Compound	Space group	System	Functional	Remark	Result
VHf$_4$C$_5$	R$\bar{3}$m, No. 166	neutral missing hafnium atom (site 1 of 2), 30-atom cell	GGA-PBEsol	-	D(E) averaged from about 0.4 eV below to about 0.4 eV above E$_F$ 0.423 states/eV per atom
Al$_6$FeMnSc$_8$	I4/mmm, No. 139	-	r2SCAN meta-GGA	-	E$_{form}$ -0.40 eV/atom
Au$_2$RhSc	P4/mmm, No. 123	lutetium-for-scandium substitution, 1 in 8	PET-OMAD-S (machine-learned potential)	-	substitution energy 0.46 eV
Ta3W3Mo2	P-1	-	r2SCAN meta-GGA	-	D(E) averaged from about 0.4 eV below to about 0.4 eV above E$_F$ 0.510 states/eV per atom
(001) Ga$_4$YMg$_2$ surface	C2/c, No. 15	14.4 Å film	BEEF-vdW	doubtful: it includes the strain energy of another functional's geometry	surface energy per unit area 0.90 J m⁻²
rock salt ZrN	-	lutetium-for-zirconium substitution, 1 in 27	GGA-PBEsol	-	substitution energy -0.02 eV
CoRb$_5$TeO$_2$	P4/mmm, No. 123	neutral missing rubidium atom (10-fold site), 36-atom cell	HSE06 hybrid DFT	doubtful: the cell's symmetry or starting geometry may have kept it from a lower structure	theoretical widest gap in the density of states around E$_F$ 0.760 eV; largest local magnetic moment (spin contribution) 2.229 μB
Mn2Al5Ga	Cmmm	-	GGA-PBEsol	-	theoretical band gap 0.00 eV
(100) SnPd$_8$Sb$_2$ surface	C2/m, No. 12	13.8 Å film	BEEF-vdW	-	electron work function 4.78 eV
CsTe	Pbam, No. 55	barium-for-cesium substitution, 6.25% Ba	B1WC	-	theoretical widest gap in the density of states around E$_F$ 0.877 eV; total magnetic moment per cell 1 μB; largest local magnetic moment (spin contribution) 0.147 μB
(10$\bar{1}$0) Cs$_3$ClBr$_2$ surface	P$\bar{3}$m1, No. 164	8.7 Å film	GGA-PBEsol	-	electron affinity 1.71 eV
(001) RbIF surface	I4/mmm, No. 139	10.3 Å film	r2SCAN+SOC	-	electron work function 6.69 eV
(100) Ga$_2$Mg$_4$Sr surface	Cmmm, No. 65	6.8 Å film	r2SCAN meta-GGA	-	surface energy per unit area 0.94 J m⁻²
Mg2Cd4SeTe5	P3m1	-	r2SCAN meta-GGA	-	a-axis lattice constant 4.569 angstrom; lattice constant c 22.29 angstrom
(001) CuSr$_2$P$_2$O$_8$ surface	C2/m, No. 12	12.6 Å film	HSE06 hybrid DFT	not the ground state	electron affinity 3.44 eV
Zr4AuAs	P4/mcc	(101) surface, 4.2 Å film	GGA-PBEsol	-	surface energy per unit area 1.67 J m⁻²
Al2Ga3P4As	Cm	-	r2SCAN meta-GGA	-	theoretical band gap 1.75 eV
(100) K$_3$OBr surface	P4/mbm, No. 127	18.2 Å film	r2SCAN+D3(BJ)-ATM	-	ionization potential 1.50 eV
post-titanite CaGe$_2$O$_5$	-	nickel-for-germanium substitution (6-fold site), 1 in 8	PBEsol+DMFT	-	largest local d moment surviving at long times in the paramagnet 0.000 μB; largest equal-time local magnetic moment of any d shell 1.174 μB
Y4AgIn	P4/mmm	-	DFT-LDA	-	D(E) averaged from about 0.4 eV below to about 0.4 eV above E$_F$ 1.227 states/eV per atom
ordered La$_7$In$_{0.5}$Al$_{0.5}$	P4/mmm, No. 123	neutral oxygen in an interstitial position, 32-atom cell, from the pure elements	SOGGA	doubtful: it includes the strain energy of another functional's geometry	formation enthalpy -5.52 eV
211 MAX phase AlTi$_2$C	-	rhodium-for-titanium substitution, 1 in 16	GGA-PBEsol	-	D(E) averaged from about 0.4 eV below to about 0.4 eV above E$_F$ 0.468 states/eV per atom
(110) Sc$_6$S$_5$ surface	C2/m, No. 12	5.2 Å film	GGA-PBEsol	-	D(E) averaged from about 0.2 eV below to about 0.2 eV above E$_F$ 0.929 states/eV per atom
MgSb$_2$	Cmce, No. 64	-	GGA-PBEsol	-	E$_{form}$ -0.12 eV/atom
Pt$_3$RhNb$_4$	P4/mmm, No. 123	-	GGA-PBEsol	without LO-TO splitting	highest Γ-point phonon frequency 238 cm⁻¹
rhombohedral BiBaO$_3$	R$\bar{3}$, No. 148	zirconium-for-bismuth substitution (site 1 of 2), 1 in 8	DFT-LDA	doubtful: it includes the strain energy of another functional's geometry	substitution energy -7.95 eV
Mg5Y	P4/mmm	(101) surface, 10.0 Å film	GGA-PBEsol	-	surface energy per unit area 0.94 J m⁻²
K3TaSeTe3	R3m	Bi substituting for Te, 1 in 12	r2SCAN+D3(BJ)	-	total magnetic moment per cell 1 μB; largest local magnetic moment (spin contribution) 0.304 μB
(010) Mo$_2$WGe$_6$ surface	Immm, No. 71	8.2 Å film	GGA-PBEsol	-	surface energy per unit area 1.71 J m⁻²
TlCd$_2$AgS$_4$	I$\bar{4}$2m, No. 121	tellurium-for-sulfur substitution, 1 in 16	HSE06 hybrid DFT	doubtful: it includes the strain energy of another functional's geometry	substitution energy 0.43 eV
AlCa$_3$O	Pm$\bar{3}$m, No. 221	-	HSE06 hybrid DFT	-	D(E) averaged from about 0.4 eV below to about 0.4 eV above E$_F$ 0.449 states/eV per atom
AlB$_2$N$_2$P	P3m1, No. 156	silicon-for-nitrogen substitution (site 2 of 4), 6.25% Si	r2SCAN+rVV10	-	a-axis lattice constant 2.681 angstrom; lattice constant c 19.98 angstrom; mean distance between the dopant and its 3 nearest neighbours 1.974 angstrom; lattice volume change on a per-atom basis -0.098 %